| compound | symmetry | system | measured | method | result |
|---|---|---|---|---|---|
| TaMoSSe3 | P3m1 | - | - | PBE+D3(BJ) | unit-cell edge length a 3.322 angstrom; cell parameter along the c axis 12.49 angstrom; calculated density 7.591 g/cm³; avg. NN distance rNN 2.518 angstrom; smallest first-neighbour distance of tantalum 2.457 angstrom; longest Ta–neighbour distance in the first coordination sphere 2.588 angstrom |
| PbSiP2 | P3m1 | -0.8% biaxial strain in the (0001) plane | - | PBE+D3(BJ) | unit-cell edge length a 3.691 angstrom; cell parameter along the c axis 8.490 angstrom; calculated density 4.928 g/cm³; avg. NN distance rNN 2.342 angstrom; smallest first-neighbour distance of lead 2.625 angstrom; longest Pb–neighbour distance in the first coordination sphere 2.625 angstrom |
| CoNi2Cu2 | R3m | +1.5% biaxial strain parallel to (0001) | - | r2SCAN | unit-cell edge length a 2.514 angstrom; cell parameter along the c axis 30.53 angstrom; calculated density 9.047 g/cm³; avg. NN distance rNN 2.475 angstrom; smallest first-neighbour distance of copper 2.489 angstrom; longest Cu–neighbour distance in the first coordination sphere 2.546 angstrom |
| Fe3CoPdNi | Cm | +1.2% strain applied along the [001] axis | - | PBEsol | unit-cell edge length a 8.003 angstrom; b lattice parameter 3.567 angstrom; cell parameter along the c axis 5.147 angstrom; calculated density 9.285 g/cm³; avg. NN distance rNN 2.497 angstrom; smallest first-neighbour distance of nickel 2.483 angstrom |
| K2CoSe2O6 | C2/m | - | - | PBE+U | unit-cell edge length a 9.736 angstrom; b lattice parameter 5.580 angstrom; cell parameter along the c axis 7.067 angstrom; conventional unit cell angle β 116.9 ° |
| Nb3VN4 | P-6m2 | - | - | PBE | unit-cell edge length a 2.917 angstrom; cell parameter along the c axis 11.29 angstrom; calculated density 7.698 g/cm³; avg. NN distance rNN 2.185 angstrom |
| MnTiO2Br2 | Pmm2 | - | - | rev-vdW-DF2 | unit-cell edge length a 3.442 angstrom; b lattice parameter 3.787 angstrom; cell parameter along the c axis 8.587 angstrom; calculated density 4.371 g/cm³; avg. NN distance rNN 2.175 angstrom |
| InGaAl2P4 | P-4m2 | - | - | PBE | unit-cell edge length a 3.970 angstrom; cell parameter along the c axis 11.24 angstrom; calculated density 3.396 g/cm³; avg. NN distance rNN 2.412 angstrom |
| Ca2Ni6P5 | I4/mmm | at 2 GPa | - | PBEsol | unit-cell edge length a 3.807 angstrom; cell parameter along the c axis 23.50 angstrom; calculated density 5.725 g/cm³; avg. NN distance rNN 2.343 angstrom; smallest first-neighbour distance of nickel 2.230 angstrom; longest Ni–neighbour distance in the first coordination sphere 2.692 angstrom |
| Li2MgMn3O8 | R-3m | -2.4% strain applied along the [0001] axis | - | PBEsol | unit-cell edge length a 5.730 angstrom; cell parameter along the c axis 14.16 angstrom; calculated density 4.096 g/cm³; avg. NN distance rNN 1.906 angstrom; smallest first-neighbour distance of manganese 1.886 angstrom; longest Mn–neighbour distance in the first coordination sphere 1.938 angstrom |
| rutile TiO2 | P42/mnm | - | a = 4.59 Å (tP6), density 4.17 g/cm³ (rutile) | PBEsol | unit-cell edge length a 4.598 angstrom; cell parameter along the c axis 2.946 angstrom; calculated density 4.257 g/cm³; avg. NN distance rNN 1.947 angstrom; smallest first-neighbour distance of titanium 1.947 angstrom; longest Ti–neighbour distance in the first coordination sphere 1.979 angstrom |
| ScIn2GaO6 | R3 | -1.2% biaxial strain parallel to (0001) | - | PBE | unit-cell edge length a 5.317 angstrom; cell parameter along the c axis 14.56 angstrom; calculated density 6.152 g/cm³; avg. NN distance rNN 2.037 angstrom; smallest first-neighbour distance of gallium 1.974 angstrom; longest Ga–neighbour distance in the first coordination sphere 2.114 angstrom |
| Pt3Pd2Ni3Si4 | Pm | - | - | PBE | unit-cell edge length a 6.295 angstrom; b lattice parameter 3.593 angstrom; cell parameter along the c axis 7.181 angstrom; calculated density 11.11 g/cm³; avg. NN distance rNN 2.345 angstrom; conventional unit cell angle β 90.73 ° |
| Dy2Gd2Ni13B4 | Cmmm | - | - | PBE+U | unit-cell edge length a 11.96 angstrom; b lattice parameter 12.19 angstrom; cell parameter along the c axis 3.890 angstrom |
| LiZrZn2 | Fm-3m | at 2 gigapascals | - | r2SCAN | unit-cell edge length a 6.344 angstrom; calculated density 5.957 g/cm³; avg. NN distance rNN 2.747 angstrom; mean distance d_avg of the 8 nearest atoms from the Zn site 2.747 angstrom |
| WTiSi2 | P-6m2 | - | - | PBE | unit-cell edge length a 2.965 angstrom; cell parameter along the c axis 7.888 angstrom; calculated density 7.958 g/cm³; avg. NN distance rNN 2.595 angstrom |